When substitutional lanthanum on the magnesium site in rutile MgF2 is calculated with DFT-HSE06 (remark: this charge state isn't settled), the distance from the La atom to its nearest neighbour, F (charge +1) is 2.25 Å, the displacement of the La atom from the lattice site (charge +1) is 0.30 Å, the distance from the La atom to its nearest neighbour, F (charge 0) is 2.27 Å and the displacement of the La atom from the lattice site (charge 0) is 0.02 Å.